Computed values

When ScAlN2 (P4/nmm) is calculated with r2SCAN, the volume per atom is 10.0 Å3/atom.
When triclinic Cu₂InAlSeS₃ (P1, #1) is calculated with r2SCAN (remark: without LO-TO splitting), the ω_max(Γ) is 422 cm^-1.
We ran PBEsol on tetragonal VRuSi (I4mm, #107) (same cell size and shape as MoRuSi) and found that its average DOS within approximately ±0.2 eV of the Fermi level is 0.791 states/eV per atom, its ⟨v_F⟩ is 2.872 10⁵ m/s, its orientationally averaged unscreened plasma frequency is 4.055 eV, its ω_p (basal plane) is 3.775 eV, its c-axis unscreened plasma energy is 4.565 eV and its bulk resistivity × MFP, directional mean is 11.07 10⁻¹⁶ Ω m².
We ran PET-OMat-S (machine-learned potential) on tetragonal ordered Zr₀.₅Ti₀.₅Au₄ (P4/m, #83) and found that its lowest optical-branch frequency at the BZ center (negative for an imaginary mode) is 53.20 cm^-1.